First-principles data

amorphous In-Zn oxide (In:Zn = 5:1), In atom (bonded to 6 O; 3.96 Å from the defect) at an O vacancy holding one H (charge -1; as H on metal; the missing O was bonded to 3 In; nearest metals In at 1.7 Å, In at 2.0 Å, In at 2.3 Å, In at 2.9 Å and Zn at 3.4 Å)
functional: r2SCAN
remark: not checked against measurements; a learned potential made the glass; the structure isn't a minimum in HSE06; it may ionize in a larger cell; metals trap two of the electrons, and in HSE06 such forms are almost never as stable as charge +1; without the cell's charged background, about 0.2 eV higher per unit of positive charge; with the core hole its sign may differ
initial-state ΔBE(In 1s) vs. the In mean in the defect-free film: -0.05 eV
In 1s binding energy shift without final-state effects, relative to the same atom in the absence of the defect: -0.09 eV

amorphous ternary oxide containing indium and zinc in a mole ratio of 1 to 3, In atom (bonded to 5 O; 3.58 Å from the defect) at interstitial H (charge +1; as a hydroxyl; nearest metals Zn at 2.3 Å, Zn at 2.4 Å, In at 2.7 Å, Zn at 2.9 Å and Zn at 3.2 Å)
functional: r2SCAN
remark: not checked against measurements; a learned potential made the glass; includes a lasting rearrangement of the glass; without the cell's charged background, about 0.2 eV higher per unit of positive charge; with the core hole its sign may differ
initial-state ΔBE(In 1s) vs. the In mean in the defect-free film: 0.19 eV
In 1s binding energy shift without final-state effects, relative to the same atom in the absence of the defect: 0.10 eV

a-InGaZnO4 (cooling rate 3 K/ps), In atom (bonded to 5 O; 3.16 Å from the defect) at an O vacancy (charge +2; the missing O was bonded to 1 In and 1 Ga; nearest metals In at 2.3 Å, Zn at 2.9 Å, Ga at 3.1 Å, In at 3.2 Å and In at 3.3 Å)
functional: r2SCAN
remark: not checked against measurements; a learned potential made the glass; includes a lasting rearrangement of the glass; without the cell's charged background, about 0.2 eV higher per unit of positive charge; with the core hole its sign may differ
initial-state ΔBE(In 1s) vs. the In mean in the defect-free film: -0.34 eV
In 1s binding energy shift without final-state effects, relative to the same atom in the absence of the defect: -0.07 eV

non-crystalline In–Ga–Zn oxide with [In]:[Ga]:[Zn] = 1:3:2, In atom (bonded to 4 O; 2.91 Å from the defect) at interstitial H (charge -1; as H on metal; nearest metals Ga at 1.8 Å, Zn at 1.8 Å, Zn at 2.8 Å, In at 2.9 Å and Ga at 3.1 Å)
functional: r2SCAN
remark: not checked against measurements; a learned potential made the glass; usually not the lowest form at this charge; without the cell's charged background, about 0.2 eV higher per unit of positive charge; with the core hole its sign may differ
initial-state ΔBE(In 1s) vs. the In mean in the defect-free film: -0.01 eV
In 1s binding energy shift without final-state effects, relative to the same atom in the absence of the defect: 0.02 eV

non-crystalline In–Ga–Zn oxide with [In]:[Ga]:[Zn] = 1:4:1, In atom (bonded to 6 O; to 5 O without the defect; 3.77 Å from the defect) at interstitial H (charge -1; as H on metal; nearest metals Ga at 1.8 Å, In at 1.9 Å, Ga at 2.8 Å, Ga at 3.0 Å and Zn at 3.2 Å)
functional: r2SCAN
remark: not checked against measurements; a learned potential made the glass; usually not the lowest form at this charge; without the cell's charged background, about 0.2 eV higher per unit of positive charge; with the core hole its sign may differ
initial-state ΔBE(In 1s) vs. the In mean in the defect-free film: 0.04 eV
In 1s binding energy shift without final-state effects, relative to the same atom in the absence of the defect: -0.39 eV

amorphous ternary oxide containing indium and gallium in a mole ratio of 3 to 1, In atom (bonded to 5 O; 3.47 Å from the defect) at an O vacancy (charge 0; the missing O was bonded to 4 In; nearest metals In at 1.7 Å, In at 2.3 Å, In at 2.6 Å, In at 2.7 Å and Ga at 2.9 Å)
functional: r2SCAN
remark: not checked against measurements; a learned potential made the glass; it may ionize in a larger cell; with the core hole its sign may differ
initial-state ΔBE(In 1s) vs. the In mean in the defect-free film: -0.43 eV
In 1s binding energy shift without final-state effects, relative to the same atom in the absence of the defect: -0.06 eV